Simulation summary

When C8H6O4 [No. 2] (at a pressure of 2 GPa) is calculated with r2SCAN+D3(BJ), the longest C–X distance (X = first-shell neighbor) is 1.454 Å and the volumetric change is -9.533 %. When C3Se8 [P-1] (at 0.5 GPa) is calculated with r2SCAN+D3(BJ), the a is 4.413 Å, the unit-cell parameter b is 9.634 Å, the unit cell dimension c is 12.27 Å, the crystallographic density D_x is 4.392 g/cc, the mean nearest-neighbor separation is 1.904 Å and the shortest C–neighbor distance in the first coordination shell is 1.354 Å. In the lab, unstrained CuInS2 (chalcopyrite, I-42d) shows a refractive index of 2.6. When CuAu-ordered CuInS2 (+1.6% (001) biaxial strain) is calculated with WC, the spectral reflectance at 589 nm is 24.66 %, the RI at 589 nm is 2.772, the imaginary refractive index (589 nm) is 0.700, the RI at 193 nm is 1.937 and the imaginary refractive index (193 nm) is 1.679. When YSc2GaN4 [No. 8] is calculated with DFT (PBEsol), the calculated minimum direct band gap is 1.317 eV. We ran rev-vdW-DF2 on Pt3SSe5 [No. 157] (uniaxial strain ε = +1% along [11-20]) and found that its volume is 20.3 A^3/atom. When MnTe2 [No. 64] (-1.6% (001) biaxial strain) is calculated with rev-vdW-DF2, the longest Mn–X distance (X = first-shell neighbor) is 2.653 Å and the strain component in the direction normal to (001) is 2.040 %. When V2MoSn [No. 40] is calculated with SevenNet-0 (machine-learned potential), the enthalpy of formation is -0.08 eV per atom. We ran HSE06 hybrid DFT on W2Mo [Cmcm] (+2.4% biaxial strain in the (001) plane) and found that its calculated energy gap is 0.00 eV. When Cd2Ga3AlIn2 [C2/m] is calculated with r2SCAN meta-GGA, the calculated energy gap is 0.00 eV. When inverse Heusler Fe2CoGe is calculated with MACE-MPA-0 (machine-learned potential) (remark: without LO-TO splitting), the top zone-centre optical mode is 239 cm⁻¹. When VNi2Si3 [No. 160] is calculated with HSE06 hybrid DFT, the DOS within ~0.2 eV of E_F is 0.317 states/eV per atom. We ran OFR2 on Y4Rh3Pt [No. 123] and found that its DOS within ~0.2 eV of E_F is 0.502 states/eV per atom.